Q: What does LAK with a full core hole on r²SCAN geometries give for an O atom (neighbours Ga at 1.94 Å (which has 5 O), In at 2.08 Å (4 O), In at 2.19 Å (6 O); 3.5 Å from the defect) at an O vacancy (charge 0; the missing O was bonded to 2 In and 2 Ga; nearest metals Ga at 1.7 Å, In at 1.8 Å, In at 2.4 Å, Ga at 2.5 Å and In at 3.3 Å) in low-density amorphous InGaZnO4 (5.53 g/cm³) (remark: such values missed their lab check; a learned potential made the glass)?
A: The shift of the onset of the O K-edge absorption (relative to the same atom without the defect) is -0.25 eV and the shift of the centroid of the O K-edge absorption (relative to the same atom without the defect) is 0.23 eV.

Q: What does r²SCAN with a full core hole give for an O atom (of a hydroxyl; neighbours Zn at 1.96 Å (which has 4 O), In at 2.18 Å (6 O); H at 0.979 Å; 0.98 Å from the defect) at interstitial H (charge +1; as a hydroxyl; nearest metals Zn at 2.4 Å, Zn at 2.5 Å, In at 2.6 Å, Zn at 2.6 Å and Zn at 3.0 Å) in amorphous In-Zn oxide (In:Zn = 2:1) (remark: such values missed their lab check; a learned potential made the glass)?
A: The shift of the onset of the O K-edge absorption (relative to the same atom without the defect) is 1.73 eV and the shift of the centroid of the O K-edge absorption (relative to the same atom without the defect) is 1.30 eV.

Q: What does r²SCAN with a full core hole give for an O atom (neighbours Ga at 1.90 Å (which has 4 O), Ga at 1.92 Å (4 O), In at 2.08 Å (4 O); 2.44 Å from the defect) at an O vacancy (charge 0; the missing O was bonded to 3 Ga; nearest metals Ga at 1.4 Å, Ga at 1.7 Å, Ga at 2.0 Å, Ga at 3.3 Å and Ga at 3.7 Å) in amorphous InGaZnO_x (In/Ga/Zn molar ratio 1/4/1) (remark: such values missed their lab check; a learned potential made the glass; includes a lasting rearrangement of the glass)?
A: The shift of the onset of the O K-edge absorption (relative to the same atom without the defect) is 0.78 eV and the shift of the centroid of the O K-edge absorption (relative to the same atom without the defect) is -0.64 eV.